Calculated properties

According to DFT (r2SCAN), Ca2V3O8 in C2/m (start: r²SCAN) has a band gap of the r2SCAN run from which G0W0 starts of 0.40 eV. According to DFT (r2SCAN), Ti2VO5 in C2/c (start: r²SCAN) has a band gap of the r2SCAN run from which G0W0 starts of 0.30 eV. At the DFT (r2SCAN) level, Co2FeO4 in Imma (start: r²SCAN) shows a band gap of the r2SCAN run from which G0W0 starts of 0.19 eV. At the DFT (r2SCAN) level, FeNbO4 in C2/m (start: r²SCAN) shows a band gap of the r2SCAN run from which G0W0 starts of 1.83 eV.